Q: What does DFT (r2SCAN) give for YPtAl4 intermetallic (space group Cmcm, no. 63)?
A: The elastic stiffness C44 is 49.5 GPa, the elastic stiffness C55 is 75.2 GPa and the elastic stiffness C66 is 62.1 GPa.

Q: What does DFT (r2SCAN) give for niobium palladium arsenide (Nb5Pd4As4) (space group I4/m, no. 87)?
A: The elastic stiffness C16 is 4.4 GPa.

Task: estimate the DFT (r2SCAN) result for Gd3B2O6F3 (space group C2/c, no. 15).
Answer: elastic stiffness C44 67.9 GPa, elastic stiffness C55 53.2 GPa, elastic stiffness C66 51.5 GPa, elastic stiffness C15 -6.3 GPa, elastic stiffness C25 -0.2 GPa and elastic stiffness C35 -1.3 GPa

Task: estimate the DFT (r2SCAN) result for yttrium scandium nitride (YSc2N3) (space group Immm, no. 71).
Answer: elastic stiffness C44 149 GPa, elastic stiffness C55 136 GPa and elastic stiffness C66 155 GPa

Task: estimate the r2SCAN+rVV10 result for TlBr3 (space group C2/m).
Answer: elastic stiffness C11 29.0 GPa, elastic stiffness C12 13.4 GPa, elastic stiffness C13 5.9 GPa, elastic stiffness C22 30.1 GPa, elastic stiffness C23 6.5 GPa and elastic stiffness C33 22.2 GPa

Q: What does DFT (r2SCAN) give for LaIn7 intermetallic (space group Fm-3m, no. 225)?
A: The elastic stiffness C11 is 62.4 GPa, the elastic stiffness C12 is 38.1 GPa and the elastic stiffness C44 is 20.8 GPa.

Task: estimate the DFT (r2SCAN) result for Ca2Ag3Ga intermetallic (space group Cm, no. 8).
Answer: elastic stiffness C46 4.5 GPa

Task: estimate the r2SCAN+rVV10 result for KNaPt(CN)4·3H2O (space group Cc).
Answer: elastic stiffness C44 7.2 GPa, elastic stiffness C55 13.0 GPa, elastic stiffness C66 8.7 GPa, elastic stiffness C15 11.2 GPa, elastic stiffness C25 3.8 GPa and elastic stiffness C35 0.5 GPa

Task: estimate the DFT (r2SCAN) result for Y3Ga4Ge2 (space group C2/m).
Answer: elastic stiffness C46 -5.4 GPa

Task: estimate the DFT (r2SCAN) result for Y4Pt3Zn intermetallic (space group Pmm2, no. 25).
Answer: elastic stiffness C44 41.7 GPa, elastic stiffness C55 23.5 GPa and elastic stiffness C66 43.6 GPa

Q: What does DFT (r2SCAN) give for Ti2Rh5Sn intermetallic (space group Pbam, no. 55)?
A: The elastic stiffness C11 is 355 GPa, the elastic stiffness C12 is 120 GPa, the elastic stiffness C13 is 161 GPa, the elastic stiffness C22 is 364 GPa, the elastic stiffness C23 is 167 GPa and the elastic stiffness C33 is 325 GPa.

Task: estimate the DFT (r2SCAN) result for SrCaAu2In4 (space group Amm2).
Answer: elastic stiffness C44 24.5 GPa, elastic stiffness C55 34.2 GPa and elastic stiffness C66 51.2 GPa

Task: estimate the r2SCAN+rVV10 result for potassium gallium sulfide (K3GaS3) (space group P2_1/c, no. 14).
Answer: elastic stiffness C46 -4.3 GPa

Task: estimate the DFT (r2SCAN) result for Cu3Ag (space group P21/m).
Answer: elastic stiffness C46 3.8 GPa

Q: What does DFT (r2SCAN) give for Cu3O5B (space group P2_1/c, no. 14)?
A: The elastic stiffness C44 is 96.1 GPa, the elastic stiffness C55 is 24.4 GPa, the elastic stiffness C66 is 27.1 GPa, the elastic stiffness C15 is 4.8 GPa, the elastic stiffness C25 is 6.0 GPa and the elastic stiffness C35 is 29.0 GPa.

Task: estimate the DFT (r2SCAN) result for Y3Pd7Ga4 (space group C2/m).
Answer: elastic stiffness C11 179 GPa, elastic stiffness C12 91.7 GPa, elastic stiffness C13 99.0 GPa, elastic stiffness C22 169 GPa, elastic stiffness C23 109 GPa and elastic stiffness C33 167 GPa